r2SCAN+rVV10 run on β-Si3N4 (0001) with surface densities of 6.0 nm⁻² for NH2 and 6.0 nm⁻² for NH, Mo atom (in F4H3MoN2; bonded to 4 F and N, and to N of the surface) of the adsorbed product of the step N-MoF5* + N2H4 → N-MoF4(NHNH2)* + HF (earlier: MoF6 binds at N-H and loses F as HF), at a coverage of 0.67/nm² (remark: the product may have lower forms) finished: shortest bond length Mo-F = 1.94 Å, longest bond length Mo-F = 1.97 Å, bond length Mo-N = 1.95 Å, bond length Mo-N (to the surface) = 1.77 Å, height above the adsorbate-free surface's top heavy atom = 1.5 Å